* ScZrTi₂As₂ (space group I4mm, tetragonal): r²SCAN mass density 5.94 g/cm^3, energy relative to competing phases -1 meV/atom, cohesive energy (E_coh) 5.25 eV/atom, DOS at the Fermi level 0.38 per eV per atom
* Sc₃TiN₄ (space group Pm3̄m, cubic): r²SCAN optical transmission window width above the lowest-energy plasmon 0.00 eV, energy width of the hyperbolic regime 0.00 eV, C* (CIE L*C*h) 16, color coordinate L* 51, a* (CIE 1976 L*a*b*) -7, b* -15
* GeSe₂ (space group I4̄2d, tetragonal), (101) surface: r²SCAN γ_surf 0.4 J/m²
* Lu3ScO6 (space group R-3): r²SCAN lattice thermal conductivity along the most conductive direction at 300 K (BTE, r2SCAN) 13.59 W/mK
* ThCu₆Al₆ (space group Immm, orthorhombic): r²SCAN bulk modulus B_0 126 GPa
* Sr₂BiScO₆ (space group P2₁/c, monoclinic), (010) surface: r²SCAN γ_surf 1.3 J/m²
* Al₂Si₂O₇ (space group C2/c, monoclinic): r²SCAN ΔH_f -3.2 eV/atom [measured: Al2Si2O7 (metakaolinite): formation enthalpy -3341 kJ/mol (298 K)]
* CaMn2O4 (space group Pbcm): r²SCAN+U ΔH_f -2.5 eV/atom
* orthorhombic GdTiO₃: r²SCAN elastic shear modulus 81 GPa, modulus of elasticity in tension 213 GPa
* L21 Ru₂MnGa: r²SCAN attenuation length at a wavelength of 30.4 nm from time-dependent DFT 17.7 nm, attenuation length at a wavelength of 58.4 nm from time-dependent DFT 7.0 nm, TD-DFT reflectivity R at λ = 30.4 nm 0.85 %, TD-DFT reflectivity R at λ = 58.4 nm 15.3 %
* Fe₃Ir (space group Fm3̄m, cubic): r²SCAN largest atomic magnetic moment 3.08 μ_B, saturation magnetic polarisation J_s 2.20 T, absolute spin polarisation at the Fermi level 18 %, energetic preference for ferromagnetism over the lowest-lying alternative ordering 177 meV per magnetic atom
* Ga₄P₃N (space group Amm2, orthorhombic): r²SCAN+rVV10 net magnetization 0.0 μB per atom
* Ag₄Sn₃Se₈ (space group R3̄m, rhombohedral): r²SCAN+rVV10 mass density 6.41 g/cm^3, energy relative to competing phases 27 meV/atom, cohesive energy (E_coh) 3.27 eV/atom, DOS at the Fermi level 0.21 per eV per atom
* AgTaWO₆ (space group R3, rhombohedral): HSE06 band strength A of the most intense infrared absorption with the HSE06 hybrid functional 5426 km/mol per formula unit, total IR intensity per unit volume (HSE06) 157.98 km/mol per Å³, HSE06 IR intensity ratio I_max/ΣI 29 %, highest Γ-point phonon frequency without LO–TO splitting (HSE06) 1023 cm-1
* Li₃MoO₄ (space group I4̄2m, tetragonal): DD-RSH-CAM with spin-orbit coupling calculated DD-RSH-CAM minimum direct gap minus fundamental gap 0.04 eV
* CaMg₆MnO₈ (space group P4/mmm, tetragonal), (112) surface: r²SCAN+U γ_surf 2.4 J/m²